DFT results

crystal	space group	theory	result	observed
NaBa4Sb3O12	Im-3m	r²SCAN	density 6.56 g/cm³; energy above the lowest-energy combination of other phases -49 meV atom⁻¹; cohesive energy per atom 4.92 eV per atom	density 6.65 g/cm³ (cubic)
monoclinic Ba2O9V3	P2_1	r2SCAN+U	density 4.54 g/cm³; energy above the lowest-energy combination of other phases -1 meV atom⁻¹	-
PmMg9Cd6Bi11	P1	r²SCAN	density 6.47 g/cm³; energy above the lowest-energy combination of other phases 49 meV atom⁻¹	-
rhombohedral B2O6TiTl2	R-3	r2SCAN+rVV10	density 6.20 g/cm³; energy above the lowest-energy combination of other phases 10 meV atom⁻¹; cohesive energy per atom 5.93 eV per atom	-